Simulation summary

At the DFT-r2SCAN level, CdRhSn [P4/nmm, #129] shows an average volume per atom of 20.0 Å³/atom.
At the r²SCAN+D4 level, BiRh2Te3 [P-3m1] shows an average volume per atom of 24.5 Å³/atom.